a collision-limit estimate on r²SCAN-D4//PBE0-D3(BJ) gives the gas-phase reaction Sb(nPr)Cl2 → SbCl2 + nPr (remark: not checked against measurements) a log10 of an upper bound on the high-pressure rate constant in s⁻¹ (200 °C) of -3.9, a log10 of an upper bound on the high-pressure rate constant in s⁻¹ (300 °C) of 0.2 and a log10 of an upper bound on the high-pressure rate constant in s⁻¹ (400 °C) of 3.1.